{"compound": "Sc₄TiO₄Se₄", "space_group": "C2/m", "method": "GGA-PBEsol", "elastic Debye temperature [K]": 389.4}
{"compound": "MgCu₂SiTe₄", "space_group": "Pmn2₁", "method": "MACE-MPA-0 (machine-learned potential)", "elastic Debye temperature [K]": 200.8}
{"compound": "Mg₄SnGeO₈", "space_group": "F4̄3m", "method": "HSE06", "elastic Debye temperature [K]": 652.0}
{"compound": "Cd4HgTe5", "space_group": "I-4m2", "method": "GGA-PBEsol", "elastic Debye temperature [K]": 155.1}
{"compound": "Li₂In₄Bi₂SeS₃", "space_group": "C2", "method": "r²SCAN", "elastic Debye temperature [K]": 189.5}
{"compound": "Cs₂AlH₃F₂", "space_group": "Amm2", "method": "r²SCAN", "elastic Debye temperature [K]": 250.7}
{"compound": "Cu2HgGeS2Te2", "space_group": "Fmm2", "method": "r²SCAN", "elastic Debye temperature [K]": 212.4}
{"compound": "Pt6CoAl2", "space_group": "Fmmm", "method": "EAM (force field)", "elastic Debye temperature [K]": 277.8}